DFT results

- tetragonal ordered Ga0.5Al0.5Br2 (I-42m): HSE06 calculated band gap 4.37 eV
- orthorhombic SnClF (Pnma): HSE06 calculated band gap 4.26 eV
- monoclinic InTlCl2 (P21/m): DD-RSH-CAM with spin-orbit coupling calculated band gap 2.38 eV
- orthorhombic NbCuCs2Te4 (Fddd): DD-r2SCANH with spin-orbit coupling calculated band gap 2.13 eV
- orthorhombic ordered In0.5Al0.5N (Pmc21): DD-RSH-CAM with spin-orbit coupling calculated band gap 2.89 eV; vs lab value: In0.5Al0.5N (alloy, wurtzite, P63mc): optical gap = 2.56 eV (film, sputtered on sapphire, degenerate n-type 10^20-10^21 cm-3, Burstein-Moss shifted)
- rhombohedral InMgAgI6 (R3): HSE06 calculated band gap 2.27 eV
- orthorhombic ScSCNCl2 (Pmc21): r2SCAN+rVV10 calculated band gap 2.10 eV
- hexagonal Hg6Er2Na (P6/mmm): r²SCAN (remark: 4f levels left out) calculated band gap 0.00 eV
- orthorhombic BeBa2P2 (Ibam): HSE06 calculated band gap 1.09 eV
- monoclinic ICl (P21/c): r2SCAN+rVV10 calculated band gap 1.91 eV
- cubic RbICl2 (Pa-3): DD-RSH-CAM with spin-orbit coupling calculated band gap 5.03 eV
- cubic SrKSb (F-43m): HSE06 calculated band gap 1.94 eV
- rhombohedral TiPdCa2O6 (R3): HSE06 calculated band gap 3.43 eV
- hexagonal NbNaO2 (P-6m2): HSE06 calculated band gap 2.16 eV
- cubic SnTiRh2 (Fm-3m): r²SCAN calculated band gap 0.00 eV
- Nb2O2Br3Cl (P1): HSE06 calculated band gap 1.81 eV
- tetragonal WAlInO6 (P42nm): HSE06 calculated band gap 3.35 eV
- orthorhombic Ga2PbO4 (Ama2): HSE06 calculated band gap 4.79 eV
- orthorhombic LaNaSiO4 (Pnma): HSE06 calculated band gap 5.68 eV
- triclinic MoSiO4 (P-1): HSE06 calculated band gap 3.22 eV
- trigonal ScSeCl (P3m1): HSE06 calculated band gap 3.00 eV
- BaPoF6 (R-3): r²SCAN calculated band gap 4.99 eV
- rhombohedral In2ZnSe4 (R3m): HSE06 calculated band gap 0.73 eV; vs lab value: In2ZnSe4 (defect chalcopyrite, I-4): band gap = 1.82 eV (298 K)
- rhombohedral ordered Cs0.5Rb0.5AuH2 (R-3m): HSE06 calculated band gap 3.96 eV